aqueous equilibrium [MnCl3(H2O)2]⁻ + Cl⁻ ⇌ [MnCl4]²⁻ + 2 H2O by PBE0-D3(BJ)/SMD//B3LYP-D4 with 12 explicit outer waters (remark: the same calculation in ωB97M-V/SMD missed its lab check; the method's mean absolute error on like measurements is 2.2 log units) → log₁₀ K$_{bind}$ (25 °C) -2.6
the reaction CH3OH* + F* → CH3O* + HF* on Mo(111) by optB88-vdW//rev-vdW-DF2 (remark: not checked against measurements) → ΔE of reaction with adsorbates at infinite separation 0.44 eV
V_O with 2 N substituting for 2 adjacent O, near the amorphous Al$_{2}$O$_{3}$/amorphous InGaZn$_{4}$O$_{7}$ interface, 0.2 Å deep in a-Al$_{2}$O$_{3}$, measured from interface 1 by HSE06 (remark: one site in one model; this method missed its lab check) → A$_{iso}$(14N) of the atom with the highest spin population, q = +4 29.6 MHz
reaction Ti(N(CH3)2)4* → Ti(N(CH3)2)3* + N(CH3)2* on Al-terminated γ-TiAl(110) by RPBE//rev-vdW-DF2 (remark: the reactant is unbound in this method, so this means little) → forward activation barrier from the adsorbed reactant 0.29 eV
gaseous SnMeBr2⁺, cation of: dibromo(methyl)tin by ωB97M-V//ωB97X-D3(BJ) → spin degeneracy of the electronic ground state 1
AsH3 adsorbed on α-quartz SiO2(0001) with 9.7 geminal silanols per nm², coverage 0.70 per nm², intact by RPBE-D3//r2SCAN+rVV10 (remark: the same calculation in r2SCAN+rVV10 missed its lab check) → electronic adsorption energy ΔE$_{ads}$, exothermic negative -0.20 eV
β-silicon nitride, C on the Si site complexed with C on the Si site, charge -1, spin 1/2, about C1 symmetry, nucleus: Si with 4 N at 1.72 to 1.74 Å, 2.58 Å from the atom with the most spin by HSE06 (remark: this charge is never the stable one) → spin-up minus spin-down electron count in the atom's Voronoi cell 0.030 electrons, integrated s spin density inside the atomic PAW sphere 0.009 electrons, p-orbital spin population in the atom's PAW sphere 0.011 electrons, d-orbital spin population in the atom's PAW sphere 0.005 electrons
gaseous SiMe3(OiPr)⁺, doublet, cation of: isopropoxytrimethylsilane by ωB97X-D3(BJ) → distance from the Si centre to the nearest ligand C atom 1.835 angstrom, longest Si(center)–C(ligand) distance 2.152 angstrom, Si–O distance 1.603 angstrom, smallest angle between two Si–C bonds at the same Si atom 102 deg, largest C–Si–C bond angle 120 deg, smallest C–Si–O valence angle 95 deg